AgAu2GaSc4 in R-3m, no. 166 / DFT-PBEsol / volume 18.9 Å³ per atom
Al2CaZn4(101) surface in I4/mmm, no. 139, film 12.3 angstroms in thickness / optB86b-vdW (remark: doubtful) / density of states N(E) averaged over approximately E_F ± 0.2 eV 0.453 states/eV per atom
Fe3PW2 in P6_3/mmc, no. 194 / DFT-PBEsol / ΔH_f -0.32 eV per atom
Cu2GeHgSe2Te2 in Fmm2, no. 42 / DFT-PBEsol / bulk modulus K 59 GPa
gallium monoxide(010) surface in Immm, no. 71, film 7.9 angstroms in thickness / SCAN+rVV10 / IP 5.59 eV
Ca2AuGa in Amm2 / r2SCAN+D3(BJ)-ATM+SOC / density of states N(E) averaged over approximately E_F ± 0.2 eV 0.727 states/eV per atom / mean magnitude of the group velocity on the Fermi surface 4.280 10⁵ m/s
SrMgAgZn in R3m, (11-20) surface, 4.7 Å film / DFT-r2SCAN / density of states N(E) averaged over approximately E_F ± 0.2 eV 0.741 states/eV per atom
CaO3Pd in Cmcm, no. 63 / SG4 / bulk modulus K 156 GPa
BGe2Ru2Sr in P4/mmm, no. 123 / vdW-DF-cx / density of states N(E) averaged over approximately E_F ± 0.4 eV 0.414 states/eV per atom
rhombohedral scandium fluoride in R-3c, no. 167, neutral H interstitial (H_{i}), 32-atom simulation cell / DFT-r2SCAN / total magnetic moment per cell 1 μB / highest spin magnetic moment among all atomic sites 0.383 μB
FeGaMnRu in R3m, no. 160, neutral Ga vacancy (VGa), 32-atom supercell, referenced to the pure elements / SevenNet-l3i5 (machine-learned potential) / E_f 1.82 eV
Mg3RuO6 in R-3, Mn substituting for Ru (site 2 of 2), 1 in 4 / DFT-r2SCAN / density of states N(E) averaged over approximately E_F ± 0.4 eV 0.339 states/eV per atom / electron spin polarization in an energy window around E_F 83.05 % / total magnetic moment per cell 7 μB / highest spin magnetic moment among all atomic sites 2.509 μB